First-principles data

At the EAM (force field) level, L12 Pt3Ag shows a shear modulus (Hill average) of 64.88 GPa, a Young's modulus (Hill average) of 179.6 GPa, an elastic constant C11 of 316.7 GPa, an elastic constant C12 of 228.3 GPa, an elastic constant C44 of 83.92 GPa and a Poisson's ratio (Hill average) of 0.384.
At the PET-MAD-S 1.6 (machine-learned potential) level, InGaAlAs3 (P3m1, No. 156) shows a shear modulus (Hill average) of 34.31 GPa, a Young's modulus (Hill average) of 86.83 GPa, an elastic constant C11 of 111.6 GPa, an elastic constant C12 of 39.03 GPa, an elastic constant C13 of 31.45 GPa and an elastic constant C33 of 128.2 GPa.
At the rigid-ion Morse (force field) level, Mg2SnGeO6 (R3, No. 146) shows a shear modulus (Hill average) of 78.96 GPa, a Young's modulus (Hill average) of 204.3 GPa, an elastic constant C11 of 328.7 GPa, an elastic constant C12 of 130.4 GPa, an elastic constant C13 of 85.16 GPa and an elastic constant C33 of 251.3 GPa.
According to Tersoff (force field), zinc-blende Si0.5Ge0.5 has a shear modulus (Hill average) of 56.96 GPa, a Young's modulus (Hill average) of 140.1 GPa and an energy relative to the P63mc structure of -1.67 meV/atom.
According to SevenNet-0 (machine-learned potential), CdZnAl4O8 (Cm, No. 8) has a shear modulus (Hill average) of 41.60 GPa and a Young's modulus (Hill average) of 115.2 GPa.
At the PET-OMat-S (machine-learned potential) level, Al2PAs (R3m) shows a shear modulus (Hill average) of 42.40 GPa, a Young's modulus (Hill average) of 106.7 GPa, an elastic constant C11 of 137.8 GPa, an elastic constant C12 of 45.23 GPa, an elastic constant C13 of 37.43 GPa and an elastic constant C33 of 147.2 GPa.
At the SevenNet-0 (machine-learned potential) level, PbSrNF (R3m) (remark: doubtful: it relaxed to a cell whose proportions differ from the given one's by over 8%) shows a shear modulus (Hill average) of 5.13 GPa, a Young's modulus (Hill average) of 13.89 GPa, an elastic constant C11 of 56.72 GPa, an elastic constant C12 of 35.00 GPa, an elastic constant C13 of 2.84 GPa and an elastic constant C33 of 10.00 GPa.
According to MACE-MPA-0 (machine-learned potential), CuZnGe2O6 (R3, No. 146) has a shear modulus (Hill average) of 74.62 GPa, a Young's modulus (Hill average) of 197.1 GPa, an elastic constant C11 of 323.7 GPa, an elastic constant C12 of 158.9 GPa, an elastic constant C13 of 108.3 GPa and an elastic constant C33 of 267.3 GPa.